When LuRe6Sn6 [P6/mmm] (-2.4% biaxial strain in the (0001) plane) is calculated with PBEsol, the cell length a is 5.333 angstrom, the c is 9.453 angstrom, the calculated density is 14.30 g/cm³, the mean distance to the closest neighbouring atom is 2.770 angstrom, the shortest bond length from Lu to its first coordination sphere is 3.079 angstrom and the d_max from Lu to its first coordination shell is 3.535 angstrom.

When Cr2 Cs6 O5 [No. 8] (+1% uniaxial strain along [100]) is calculated with PBE, the cell length a is 7.784 angstrom, the lattice parameter b is 12.26 angstrom, the c is 7.561 angstrom, the calculated density is 4.601 g/cm³, the mean distance to the closest neighbouring atom is 2.395 angstrom and the shortest bond length from Cr to its first coordination sphere is 1.786 angstrom.

When Cs1 H3 Mo1 [No. 221] is calculated with PBEsol, the cell length a is 4.105 angstrom.

We ran PBE on ordered Hf₀.₂₅Zr₀.₂₅Ti₀.₅O₂ [No. 82] (-1.2% biaxial strain in the (001) plane) and found that its cell length a is 4.927 angstrom, its c is 10.63 angstrom, its calculated density is 6.350 g/cm³, its mean distance to the closest neighbouring atom is 1.897 angstrom, its shortest bond length from O to its first coordination sphere is 1.849 angstrom and its d_max from O to its first coordination shell is 1.852 angstrom.